{"compound": "amorphous oxide with a metal composition of In:Ga:Zn = 4:1:1", "system": "O atom (bonded to 4 In; 2.74 Å from the defect) at an O vacancy with one H 3.5 Å away (charge -1; as H on metal; the missing O was bonded to 2 In and 1 Ga; the metals nearest to the vacant site are In at 1.7 Å, In at 1.8 Å, In at 2.1 Å, In at 3.0 Å and In at 3.6 Å)", "method": "LAK on r2SCAN geometries", "remark": "such values missed their lab check; a learned potential made the glass; it may ionize in a larger cell; metals trap two of the electrons, and in HSE06 such forms are almost never as stable as charge +1", "quadrupole coupling C_Q of ¹⁷O [MHz]": 3.03}